Calculated properties

* trigonal Mo3TiC2Sn2 (P3m1): DFT (r2SCAN) density 8.396 g/cm³, mean distance to the nearest neighbour 2.324 Å, lattice constant a 3.190 Å, lattice constant c 13.40 Å, mean distance from the Mo site to its 3 nearest neighbours 2.136 Å
* tetragonal ScAlN2 (P4/mmm), +0.8% biaxial strain in the (001) plane: PBEsol on HSE06 bands + SOC electron mobility at 300 K (mean over directions) 291.9 cm²/(V s), electron mobility at 300 K (in the strained plane, on average) 406.9 cm²/(V s), electron mobility at 300 K (normal to the strained plane) 61.91 cm²/(V s), hole mobility at 300 K (mean over directions) 177.6 cm²/(V s), hole mobility at 300 K (in the strained plane, on average) 215.4 cm²/(V s), hole mobility at 300 K (normal to the strained plane) 101.8 cm²/(V s)
* hexagonal WTaCu2 (P-6m2): TM formation energy 0.39 eV per atom
* Au (Fm-3m), +1.5% uniaxial strain along [111]: r2SCAN+D4 resistivity times mean free path, ρλ (in the basal plane) 8.408 10⁻¹⁶ Ω m², resistivity times mean free path, ρλ (along c) 8.508 10⁻¹⁶ Ω m²
* tetragonal Zr8HfTiGa2 (I4/mmm): r2SCAN+rVV10+SOC (remark: doubtful: it includes the strain energy of another functional's geometry) formation energy -0.16 eV per atom
* La2NiIr (Cm): DFT-PBEsol calculated band gap 0.00 eV
* LiSc2TaO6 (R3): DD-RSH-CAM+SOC calculated band gap 7.51 eV
* tetragonal SrPt2ZnGa (I-4m2): DFT-PBEsol resistivity times mean free path, ρλ (along c) 14.57 10⁻¹⁶ Ω m²
* monoclinic AcCuF6 (C2/m): hybrid DFT (HSE06) shortest distance from Ac to its first shell of neighbours 2.671 Å, longest distance from Ac to its first shell of neighbours 2.701 Å
* orthorhombic LaLuCo2Si2 (Imma), -2.4% uniaxial strain along [100]: DFT-PBEsol (remark: doubtful: two programs disagree under PBEsol) uniaxial stress, positive in tension -3.913 GPa
* cubic Be3ZnSe4 (P-43m): PET-OMAD-S (machine-learned potential) mean lattice thermal conductivity at 300 K 29.11 W/(m K), mean lattice thermal conductivity at 300 K with a single isotope of each element 33.38 W/(m K)
* Au2AlAsS4 (P1): DFT (r2SCAN) (remark: doubtful: it relaxed to a cell whose proportions differ from the given one's by over 8%) volume 25.0 Å³ per atom
* tetragonal AgCu2Ti (I-4m2): r2SCAN+SOC formation energy 0.07 eV per atom
* Au2PtZn4 (R-3m): DFT-PBEsol formation energy -0.29 eV per atom
* tetragonal CaIn4Zn2 (I4/mmm): DFT-PBEsol lowest optical phonon at the zone centre (negative if imaginary) -26.87 cm⁻¹
* MoFeIr2 (I-4m2): PET-OMat-S (machine-learned potential) elastic constant C44 198.0 GPa, Poisson's ratio (Hill average) 0.209, longitudinal speed of sound in a polycrystal 5.049 km/s, transverse speed of sound in a polycrystal 3.061 km/s, elastic Debye temperature 420.7 K
* tetragonal ScPd2Si2 (I4/mmm): hybrid DFT (HSE06) bulk modulus 145 GPa
* monoclinic SnGe3S4 (Pm), -2.4% biaxial strain in the (001) plane: rVV10 lowest optical phonon at the zone centre (negative if imaginary) 38.35 cm⁻¹
* rhombohedral SnZnTe2 (R3m): rev-vdW-DF2 shear modulus (Hill average) 12.16 GPa, Young's modulus (Hill average) 30.91 GPa, elastic constant C11 57.98 GPa, elastic constant C12 19.12 GPa, elastic constant C13 9.14 GPa, elastic constant C33 28.12 GPa
* trigonal Ga5AlP4As2 (P3m1), -1% uniaxial strain along [11-20]: DFT (r2SCAN) volume 21.3 Å³ per atom
* orthorhombic Pb3SeTe2 (Immm): M06 calculated band gap 1.37 eV
* hexagonal FrGaTe2 (P6_3/mmc): PET-MAD-S 1.6 (machine-learned potential) lowest optical phonon at the zone centre (negative if imaginary) 25.04 cm⁻¹
* tetragonal K2AuBr4 (P4/mmm): hybrid DFT (HSE06) bulk modulus 11 GPa
* tetragonal SnGe2SiTe8 (P-4): PET-OMat-S (machine-learned potential) (remark: doubtful: it relaxed to a cell whose proportions differ from the given one's by over 8%; without LO-TO splitting) highest zone-center phonon 357 cm⁻¹
* orthorhombic Be4Te3Se (Amm2), +3% biaxial strain in the (010) plane: AM05 calculated smallest direct gap 1.570 eV
* orthorhombic Al4NP2As (Pmm2): DFT-PBEsol volume 17.8 Å³ per atom
* tetragonal FrTl2NbSe4 (I-42m): DFT-PBEsol bulk modulus 19 GPa
* Al2WMo (Fm-3m): DFT (r2SCAN) lowest optical phonon at the zone centre (negative if imaginary) 99.20 cm⁻¹
* rhombohedral Ca2CuZn (R3m): r2SCAN+D3(BJ) volume 27.0 Å³ per atom
* monoclinic H2SO4 (C2/c), at 3 GPa: HSE06+D3(BJ) lowest optical phonon at the zone centre (negative if imaginary) 56.68 cm⁻¹
* tetragonal PbSi6C (P-42m): GFN1-xTB (tight binding) (remark: without LO-TO splitting) highest zone-center phonon 434 cm⁻¹
* tetragonal MnRh2Al3 (P4/mmm): HISS density of states within about 0.2 eV of the Fermi level 0.200 states/eV per atom, spin polarisation near the Fermi level -36.83 %, largest spin moment on one atom 3.852 μB